Calculated properties

We ran hybrid DFT (HSE06) on O on B's site beside Cl on N's site in free-standing monolayer h-BN and found that its favored charge state with the Fermi energy at the gap centre is 0.00 e, its stable charge state, max. is 1 e and its most negative stable charge state is -1 e.
When the product complex of the gas-phase ligand exchange Hf(N(CH3)2)4 + AlH3 → HfH(N(CH3)2)3 + AlH2(N(CH3)2) (singlet) is calculated with ωB97X-D3(BJ), the Al–N distance (bond formed in the reaction) is 1.92 angstrom and the Mayer bond order of the Al–N bond formed in the reaction is 0.68.
When a single O atom inserted into amorphous Ta4N5 (in one cell, at the most stable site, with nearby atoms Ta 1.96, Ta 2.12, Ta 2.14 Å away, without zero-point energy) is calculated with DFT (r2SCAN) (remark: not checked against measurements; a most stable site has a host atom moved to another place, and a lower one may have been missed; a learned potential made the glass), the energy of solution per solute atom at the most favorable site with respect to gas-phase triplet O2 is -4.38 eV.
We ran rev-vdW-DF2 on r²SCAN+rVV10 geometries on one H2O molecule in glassy Ta2O5 (at one cell's bottleneck, in a ring of 6 Ta and 6 O atoms, centred 2.34 Å from the nearest atom of the undisturbed glass, closest contact H to O 1.69 Å) (remark: not checked against measurements; a learned potential made the glass; for the intact gas, which may also react with the glass) and found that its permeation activation energy E_P (maximum along the most favorable pathway through the glass, measured from the free gas) is 0.06 eV and its overall diffusion barrier along the optimal minimum-energy path (MEP) through the glass, referenced to the lowest-energy site is 1.11 eV.